Computed values

crystal	system	functional	shortest Mg–N bond distance to the departing ligand in the reactant [angstrom]	d_max(Mg-N) to the leaving ligand in the reactant [angstrom]	summed Wiberg-Mayer bond order to the departing ligand	net Bader charge on the leaving group in the reactant [e]	ΔE_elec for dissociation into unrelaxed fragments [kJ/mol]
the gas-phase reaction Mg(Me-amd)2 → Mg(Me-amd) + Me-amd	Me-amd: N,N'-dimethylacetamidinato	PBE0-D3(BJ)	2.049	2.053	0.37	-0.86	443